DFT results

## dissociation of SiH3Cl* into SiH3* and Cl* on the Si-terminated (112) surface of tetragonal MoSi2 precovered with 8.1 Cl atoms/nm², slab cell with a surface area of 1.24 nm²
r2SCAN+rVV10//rev-vdW-DF2 results
remark: the same calculation in rev-vdW-DF2 missed its lab check on clean surfaces' barriers; the layer has a lower arrangement that the search missed; the surface itself rearranges; may include a further rebuilding of the surface
energy of the activated complex relative to the reactant in the gas phase: 2.27 eV
ΔETS relative to the clean surface (gas-phase reference for both): 2.21 eV

## V_As–H complex near the interface of Al2O3 with As-terminated GaAs(001), interface 1 (Al2O3 on the upper As-terminated GaAs(001) face), 0.7 Å into the GaAs
r²SCAN results
remark: one site in one model; includes a wider rearrangement of the stack; the defect moves or rebonds away from this site; its depth differs with its charge; not checked against measurements
energy change upon passivation, with atoms supplied by or released as H2 molecules and the Fermi energy at the center of the GaAs bandgap (negative when exothermic): -0.68 eV

## Al2O3/GaN(0001) stack, O atom (bonded to 1 H at 0.97 Å and 2 Al at 1.81 to 1.89 Å; bonded to the added H; 3.1 Å into the amorphous Al2O3 from the interface at the Ga face (0001) of GaN) at an O vacancy with added H (charge +3; 2.7 Å into the amorphous Al2O3 from the interface at the Ga face (0001) of GaN) in a stack
PBEsol ΔSCF on HSE06 geometries results
remark: atoms' shifts narrowly missed their lab check; one small model of the interface; the glass has partly ordered; includes a wider rearrangement of the stack; atoms move off their sites; the passivant doesn't stay bonded at the defect
change in the same atom's O 1s binding energy on introducing the defect: 3.63 eV
initial-state O 1s binding energy shift relative to the same atom in the defect-free structure: 3.34 eV
screening part of the defect-induced O 1s core-level shift (same atom, with vs. without the defect): 0.29 eV

## zinc-blende GaP [F-43m], O on P's site, charge +1, C3v symmetry, local vibrational mode: the 2nd highest of 2 found about its light atoms, in a phonon gap
r²SCAN results
KE(defect O)/KE(mode): 0.63
squared amplitude of the normalized mass-weighted eigenvector on a Ga atom 2.03 Å from the defect O, largest of 3 such values: 0.06
kinetic energy fraction of the mode localized on the 2nd largest contributor of the 3 Ga neighbors at 2.03 Å from the defect O: 0.06
kinetic energy fraction of the mode localised on the 3rd largest contributor of the 3 Ga neighbours at 2.03 Å from the defect O: 0.06
angle of the mode eigenvector to a ⟨111⟩ axis at the defect's oxygen atom: 0 deg